Computed values

r²SCAN gives Li₃TaO₄ (lithium orthotantalate) [I4/mmm, No. 139] a formation energy of -2.65 eV/atom.

r²SCAN predicts that Y₂RuCu [P4/mmm, No. 123] has a formation energy of -0.32 eV/atom.

r2SCAN+rVV10 predicts that Rb4Np3S10 [I4/mmm] has a formation energy of -1.46 eV/atom.

r²SCAN predicts that Sr₂MgAg₃Sn₄ [P4̄m2, No. 115] has a formation energy of -0.41 eV/atom.

r²SCAN predicts that Ba₂Pt₃Ge₅ [Ibam, No. 72] has a formation energy of -0.73 eV/atom.

r²SCAN gives Ti₂IrPt [P4/mmm, No. 123] a formation energy of -0.95 eV/atom.

r2SCAN+U gives NaGaUCl6 [P-31c] a formation energy of -1.79 eV/atom.

r²SCAN predicts that FrGdO2 [P63/mmc] has a formation energy of -2.72 eV/atom.

r2SCAN+rVV10 gives C₁₄H₁₂CdN₆O₆ [P2₁/c, No. 14] a formation energy of -0.35 eV/atom.

r2SCAN+rVV10 gives Rb3K3MgI8 [R-3m] a formation energy of -1.58 eV/atom.

r²SCAN predicts that Sr₂Ir₃CuGe₄ [P4̄m2, No. 115] has a formation energy of -0.55 eV/atom.

r²SCAN predicts that Zr₃Zn₄ [I4/mmm, No. 139] has a formation energy of -0.21 eV/atom.

r2SCAN+rVV10 predicts that Y2Br3 [C2/m] has a formation energy of -1.76 eV/atom.

r²SCAN predicts that BaSrGdSbO₆ [P1̄, No. 2] has a formation energy of -2.89 eV/atom.

r2SCAN+rVV10 gives Cs₂US₂Br₄ [C2/m, No. 12] a formation energy of -1.61 eV/atom.

r2SCAN+U gives CrPO4·H2O [C2/c] a formation energy of -2.04 eV/atom.

r²SCAN predicts that Pt₂CuSn [P4/mmm, No. 123] has a formation energy of -0.34 eV/atom.

r2SCAN+rVV10 gives MoTe₃ [P2₁/c, No. 14] a formation energy of -0.17 eV/atom.

r²SCAN predicts that MgScNpO6 [P-31c] has a formation energy of -3.00 eV/atom.

r2SCAN+rVV10 predicts that Y₂Se₃ (yttrium(III) selenide) [P2₁/m, No. 11] has a formation energy of -2.13 eV/atom.

r²SCAN gives Zr₂V₃Ru [P6₃/mmc, No. 194] a formation energy of -0.27 eV/atom.

r2SCAN+U predicts that CrPaTiO₆ [P3̄1c, No. 163] has a formation energy of -3.08 eV/atom.

r²SCAN predicts that Ac₂AlRhO₆ [Fm3̄m, No. 225] has a formation energy of -2.97 eV/atom.

r²SCAN gives Ra2Si5N8 [Pmn21] a formation energy of -1.29 eV/atom.